Simulation summary

Q: What does LAK on r2SCAN geometries give for an In atom (neighbours O at 2.07, 2.12, 2.17, 2.27 and 2.30 Å; nearest metal Ga at 3.10 Å; 4.79 Å from the defect) at an O vacancy (charge +1; the missing O was bonded to 2 In and 1 Ga; nearest metals Ga at 1.8 Å, In at 2.5 Å, In at 2.6 Å, Ga at 2.9 Å and In at 3.6 Å) in a-InGaO (In:Ga = 3:1) (remark: not checked against measurements; a learned potential made the glass; it may ionize in a larger cell; the isotropic part lacks core polarization; this form is never the stable one in HSE06)?
A: The isotropic ¹¹⁵In hyperfine coupling is 36.2 MHz, the principal ¹¹⁵In hyperfine value (smallest in size) is 34.6 MHz, the principal ¹¹⁵In hyperfine value (middle in size) is 35.2 MHz and the principal ¹¹⁵In hyperfine value (largest in size) is 38.6 MHz.

Task: estimate the ωB97X-D3(BJ) result for gaseous NCl⁻ (doublet, anion of: nitrogen monochloride) (remark: the ion is at best metastable).
Answer: N-Cl distance 1.745 Å

Q: What does DFT (r2SCAN) give for PVZr (Pnma, No. 62) (at the r2SCAN equilibrium geometry, lattice constants ordered b < a < c)?
A: The ballistic conductance per area (across the (001) plane) is 0.344 ×10¹⁵ S/m², the ballistic conductance per area (across the (100) plane) is 0.367 ×10¹⁵ S/m², the ballistic conductance per area (across the (010) plane) is 0.323 ×10¹⁵ S/m², the ballistic conductance per area (across the (110) plane) is 0.329 ×10¹⁵ S/m², the ballistic conductance per area (across the (101) plane) is 0.358 ×10¹⁵ S/m² and the ballistic conductance per area (across the (011) plane) is 0.320 ×10¹⁵ S/m².

Task: estimate the CCSD(T)//PBE0-D3(BJ) result for the gas-phase reaction ZnMe(NHEt) → ZnHMe + HN=CHMe (remark: not checked against measurements).
Answer: reaction enthalpy at 298 K 109.2 kJ/mol

Task: estimate the r2SCAN-D4//ωB97X-D3(BJ) result for the gas-phase electron-impact dissociative ionization Mo(C₂H₄)(CO) + e⁻ → C₂H₄⁺ + Mo(CO) + 2e⁻ (remark: not checked against measurements; a ground state's spin is unsure).
Answer: thermochemical threshold energy at 0 K 11.87 eV

Q: What does r2SCAN+rVV10 give for a capacitor stack at 0 V (film: wurtzite Ga₀.₆₇Sc₀.₃₃N (0001), both electrodes: Ti (0001)) (8-cation-layer film, minority cations ordered in zigzag chains, hcp-Ti electrodes strained to the film lattice, monodomain) (remark: the same calculation in HSE06 missed its lab check; an electrode reconstructed; an interface reacted)?
A: The electron barrier (interface that the polarization points away from) is 1.00 eV, the electron barrier (interface that the polarization points toward) is 1.61 eV, the hole barrier (interface that the polarization points away from) is 2.48 eV and the hole barrier (interface that the polarization points toward) is 1.88 eV.

Q: What does rev-vdW-DF2 give for the surface reaction HCOOH(ads) → HCO(ads) + OH(ads) on CH₂CHCH₂-covered Rh(111) (3.0 CH₂CHCH₂ per nm²) (1.01 nm² surface supercell)?
A: The C-O distance in the transition state (breaking bond) is 2.01 Å, the magnitude of the transition state's imaginary frequency (rigid slab) is 223 cm-1, the net Bader charge on the adsorbate in the transition state is -0.66 e and the zero-point correction to the forward barrier is -0.04 eV.

Task: estimate the ωB97M-V//r2SCAN+rVV10 result for the reaction O-H* + Ru(EtCp)(dmpd) → O-Ru(EtCp)* + Hdmpd (Ru(EtCp)(dmpd) = (2,4-dimethylpentadienyl)(ethylcyclopentadienyl)ruthenium) at a full inhibitor layer of acetic acid (bound by AcOH + OH* → C2H3O2* + H2O; 3.4 per nm²), less one molecule per cell, on amorphous SiO₂ with 4.1 OH/nm² (1.45 nm² surface unit cell) (remark: not checked against measurements; one patch of a glass that a learned potential made; the slab has a lower form).
Answer: transition-state energy (relative to the separated reactants) 0.74 eV, activation barrier (from the adsorbed state) 1.62 eV, shift of the transition-state energy by the inhibitor (inhibited less uninhibited surface, each at its best site) 1.19 eV, reaction energy (from the separated reactants to the adsorbed products) -0.38 eV and reaction energy (from the separated reactants to the separated products) 1.04 eV

Q: What does DFT (r2SCAN) give for an O atom (neighbours Ga at 1.84 Å (which has 3 O), Ga at 1.85 Å (4 O), Zn at 2.05 Å (5 O); 3.24 Å from the defect) at an O vacancy (charge +1; the missing O was bonded to 2 Ga and 1 Zn; nearest metals Ga at 1.8 Å, Zn at 2.0 Å, Ga at 2.7 Å, Ga at 3.2 Å and Ga at 3.7 Å) in a-GaZnO (Ga:Zn = 5:1) (remark: a learned potential made the glass; this form is never the stable one in HSE06)?
A: The net s spin on the atom (in its PAW sphere) is 0.004 electrons and the net p spin on the atom (in its PAW sphere) is 0.043 electrons.

Task: estimate the rev-vdW-DF2//r2SCAN+rVV10 result for MoO2Br2 adsorbed on a full inhibitor layer of bis(dimethylamino)dimethylsilane (bound by SiMe2(NMe2)2 → SiC6H17N2* + ½ H2; 2.0 per nm²), less one molecule per cell, on bare (110) face of molybdenum (1.54 nm² surface unit cell) (remark: not checked against measurements).
Answer: molecular adsorption energy (negative if bound) -5.43 eV

Task: estimate the rev-vdW-DF2 result for Al(CH₃)I* dissociation into AlI* and CH₃* on Cu(111) (remark: this method puts whole depositions too far uphill; a bond is so stretched that an adsorbate may be little more than its pieces).
Answer: reaction energy (each species adsorbed separately) 0.90 eV

Task: estimate the hybrid DFT (HSE06) result for Sb_Si-P_Ge in zinc-blende Si₀.₅Ge₀.₅ (chemically ordered alloy, most stable configuration at every charge state) (remark: not checked against measurements).
Answer: transition level above valence band (+1/0) 0.59 eV, pressure coefficient of the transition level's height above the valence band (+1/0) -8 meV/GPa and pressure coefficient of the transition level's depth below the conduction band (+1/0) -10 meV/GPa

Q: What does r2SCAN with semicore states give for an O atom (bonded to 3 In at 2.06 to 2.18 Å) in amorphous In2O3 (defect-free, quenched sample 3) (remark: such values missed their lab check; a learned potential made the glass)?
A: The quadrupole coupling C_Q of ¹⁷O is 2.89 MHz.

Q: What does DFT (PBEsol) give for Si_Sc in scandium trialuminide (Pm3̄m, No. 221) (remark: not checked against measurements)?
A: The formation energy relative to that of Si's most stable site (extreme Al-rich limit, where a native defect costs no energy) is 0.30 eV, the formation energy relative to that of Si's most stable site (extreme Sc-rich limit, where a native defect costs no energy) is 3.68 eV and the formation energy relative to that of Si's most stable site (chemical potentials midway between their two extremes) is 1.99 eV.

Task: estimate the PBE0-D3(BJ)//ωB97X-D3(BJ) result for the gas-phase dissociative electron attachment e⁻ + SiCpCl → SiCl⁻ + Cp (remark: not checked against measurements).
Answer: thermochemical threshold energy at 0 K 1.89 eV

Task: estimate the DFT (r2SCAN) result for Zr_C in 3C-carborundum (remark: the spin is unsure).
Answer: unpaired electrons (charge +4) 0.0, unpaired electrons (charge +3) 1, unpaired electrons (charge +2) 0.0, unpaired electrons (charge +1) 1, unpaired electrons (charge 0) 0.0 and local moment on the Zr atom (charge +3, in its PAW sphere) 0.32 μB

Task: estimate the r2SCAN+rVV10 on rev-vdW-DF2 geometries result for an ordered monolayer of the carboxylic acid C5H10O2 (R-COOH → RCOO* + ½ H2, R = butyl) on bare Ag(111) (remark: this kind of calculation missed its lab check).
Answer: packing density with the lowest energy per molecule (out of 3.97, 4.63 and 5.56) 5.56 molecules/nm²

Task: estimate the scalar-relativistic MP2 result for a free pair of neutral sulfur and rhenium atoms (lowest state found, head-on (180° c.m. scattering), c.m. energies) (remark: not checked against measurements; lacks spin-orbit coupling, which matters here).
Answer: distance of closest approach (at 1 eV) 1.641 Å, distance of closest approach (at 3 eV) 1.585 Å, distance of closest approach (at 10 eV) 1.464 Å, distance of closest approach (at 30 eV) 1.290 Å and distance of closest approach (at 100 eV) 1.045 Å

Q: What does HSE06+rVV10 on r2SCAN+rVV10 geometries give for Fe adatom on free-standing 1H-phase MoS₂ monolayer with three missing S columns about a single ring (relaxed adsorbed position, 75 atoms per periodic cell of the sheet)?
A: The highest filled level relative to the vacuum (on the atom's side) is -5.91 eV and the lowest empty level relative to the vacuum (on the atom's side) is -5.04 eV.

Task: estimate the r2SCAN+rVV10 result for the reaction Ti-O + NH3 → Ti-NH2 + H-O of one molecule with one Ti-O bond in amorphous TiO2 (at one 1.92 Å bond picked for a low transition state, with the attacked Ti bonded to 5 O, and the leaving O to 3 Ti at angles of 105° and 114° to the bond) (remark: a learned potential made the glass; the attacked bond doesn't fully break).
Answer: theoretical gap of the cell at Γ (at the transition state) 2.46 eV and theoretical gap of the cell at Γ (in the product) 2.54 eV

Task: estimate the hybrid DFT (HSE06) result for Ruᵢ in B4 zinc monoxide (remark: a lower state may be missing; less sure for a partly filled d or f shell; the host's gap may be too narrow; this method missed its lab check).
Answer: transition level above valence band (+3/+2) 1.00 eV and transition level below conduction band (+3/+2) 1.55 eV

Task: estimate the hybrid DFT (HSE06) result for CuInPt₂ (P4/mmm, No. 123) (r2SCAN-relaxed structure).
Answer: product ρλ of resistivity and mean free path (constant mean free path, along a) 16.6 ×10⁻¹⁶ Ω m², product ρλ of resistivity and mean free path (constant mean free path, along c) 10.2 ×10⁻¹⁶ Ω m² and product ρλ of resistivity and mean free path (constant mean free path, from the conductivity's mean over directions) 13.7 ×10⁻¹⁶ Ω m²

Q: What does DFT (r2SCAN) give for an O atom (bonded to 2 In and 2 Zn; 3.79 Å from the defect) at interstitial H (charge -1; as a hydroxyl; nearest metals Zn at 2.4 Å, Zn at 2.5 Å, In at 2.7 Å, Zn at 2.8 Å and Zn at 3.3 Å) in amorphous In-Ga-Zn-O (In:Ga:Zn = 1:1:2) (remark: such values missed their lab check; a learned potential made the glass; metals trap two of the electrons, and in HSE06 such forms are almost never as stable as charge +1; includes a lasting rearrangement of the glass)?
A: The quadrupole coupling C_Q of ¹⁷O is 1.97 MHz and the field-gradient asymmetry η is 0.82.

Q: What does DFT (r2SCAN) give for an In atom (bonded to 5 O; 2.82 Å from the defect) at an O vacancy (charge +2; the missing O was bonded to 2 In, 1 Ga and 1 Zn; nearest metals In at 2.0 Å, Zn at 2.1 Å, Ga at 2.3 Å, In at 2.8 Å and In at 2.8 Å) in a-InGaZnO₄ (cooling rate 3 K/ps) (remark: such values missed their lab check, which had only other elements; a learned potential made the glass; includes a lasting rearrangement of the glass)?
A: The quadrupole coupling C_Q of ¹¹⁵In is 86 MHz and the field-gradient asymmetry η is 0.44.

Task: estimate the RPBE//r2SCAN+rVV10 result for the reaction Mo(NtBu)2(NMe2)2 → Mo(NtBu)2(NMe2)* + NMe2* (Mo(NtBu)2(NMe2)2 = bis(tert-butylimido)bis(dimethylamido)molybdenum) on clean TiN(100) (1.78 nm² surface unit cell) (remark: not checked against measurements).
Answer: reaction energy (from the separated reactants to the adsorbed products) 0.25 eV

Q: What does rev-vdW-DF2 give for CCCHCCF₂_ads → CCCHCCF_ads + F_ads on aluminum-terminated theta-phase CuAl₂(001) (remark: not checked against measurements)?
A: The reaction energy (each species adsorbed separately) is -1.90 eV.

Q: What does LAK on r2SCAN geometries give for an O atom (bonded to 1 Ga and 2 Zn; 2.86 Å from the defect) at an O vacancy holding one H (charge +1; as H on metal; the missing O was bonded to 1 In and 2 Zn; nearest metals Zn at 1.9 Å, In at 2.1 Å, Zn at 2.4 Å, Zn at 3.0 Å and Zn at 3.0 Å) in amorphous In-Ga-Zn oxide (In:Ga:Zn = 1:3:6) (remark: such values missed their lab check; a learned potential made the glass)?
A: The quadrupole coupling C_Q of ¹⁷O is 4.44 MHz.

Task: estimate the optB88-vdW//rev-vdW-DF2 result for NH overlayer on CoSi(100) with both Co and Si exposed (1.17 nm² surface supercell) (remark: not checked against measurements).
Answer: mean formation energy per adsorbate (0.9 per nm², against NH3(g) and H2(g)) -0.19 eV, mean formation energy per adsorbate (3.4 per nm², against NH3(g) and H2(g)) -0.08 eV, mean formation energy per adsorbate (5.1 per nm², against NH3(g) and H2(g)) -0.04 eV, mean formation energy per adsorbate (6.8 per nm², against NH3(g) and H2(g)) 0.01 eV and mean formation energy per adsorbate (10.2 per nm², against NH3(g) and H2(g)) 0.15 eV

Task: estimate the DD-r2SCAN result for Oᵢ-Fᵢ in elemental silicon-I (lowest formation energy configuration for each q).
Answer: lowest principal value of the elastic dipole (positive if it expands the crystal) (charge -1, Fermi level at the valence band top) 2.6 eV, middle principal value of the elastic dipole (positive if it expands the crystal) (charge -1, Fermi level at the valence band top) 5.2 eV and highest principal value of the elastic dipole (positive if it expands the crystal) (charge -1, Fermi level at the valence band top) 18.8 eV

Q: What does transition-state theory on r2SCAN+rVV10 give for the reaction [C6H5N]H* + Hf(NEtMe)4 → [C6H5N]Hf(NEtMe)3* + HNEtMe (Hf(NEtMe)4 = tetrakis(ethylmethylamido)hafnium) at a full inhibitor layer of aniline (bound by aniline → C6H6N* + ½ H2; 1.9 per nm²) on bare (0001) face of ruthenium (1.57 nm² supercell, gas pressure 10 Pa) (remark: not checked against measurements; with estimated vibrations)?
A: The log10 of the rate constant of desorption of the gaseous product in s⁻¹ (250 °C) is 9.0 and the log10 of the reaction probability per collision (250 °C) is -3.8.

Q: What does ωB97X-D3(BJ) give for RhCl(PF₃)₂ + SiH₂ → Rh(SiH₂Cl)(PF₃)₂ (insertion, gas phase)?
A: The Rh-Cl distance (broken bond, in the product) is 3.23 Å, the Rh-Cl Mayer bond order (broken bond, in the product) is 0.10, the Rh-Si distance (new bond in the product) is 2.24 Å, the Rh-Si Mayer bond order (new bond in the product) is 1.06, the Si-Cl distance (new bond in the product) is 2.07 Å and the Si-Cl Mayer bond order (new bond in the product) is 1.08.

Q: What does ωB97M-V/C-PCM//B3LYP-D4 give for hydrolytic Si–N scission mediated by aqueous H₂SO₄ in a Si(OH)₃-NHSiH₃ cluster representing silicon nitride (reactants plus 3 explicit H2O, preformed etchant complex conc. 1 M, associative mechanism) (remark: this method missed its lab check)?
A: The Gibbs energy of the reactant complex relative to the separated reactants (25 °C) is 20.8 kJ/mol, the Gibbs energy of the intermediate relative to the separated reactants (adduct, 25 °C) is -4.5 kJ/mol, the Gibbs energy of the second transition state relative to the separated reactants (Si-N breaks and H transfer, 25 °C) is 22.2 kJ/mol and the Gibbs energy of the product complex relative to the separated reactants (25 °C) is -30.6 kJ/mol.